First-principles data

At the DFT (r2SCAN) level, Mo substituting for Si at the coincidence interface of tetragonal MoSi2(110) with Ru(0001) (most stable site, one antisite atom per 1.24 nm², matched at 7:19 surface cells, rotated by 4.2°, Ru strained by 1.6% and 1.3%) (remark: an idealized interface, with no sites tried inside the Ru) shows a nearest-neighbor Mo-Ru distance from the antisite atom of 2.46 angstrom, a nearest-neighbor Mo-Si distance from the antisite atom of 2.58 angstrom, a minimum Mo-Mo interatomic distance measured from the antisite atom of 2.62 angstrom, a Bader atomic charge, Mo antisite atom of 0.53 e, a Hirshfeld spin moment of the Mo antisite atom of 0.00 μB and a Voronoi volume of the Mo antisite of 13.9 Å^3.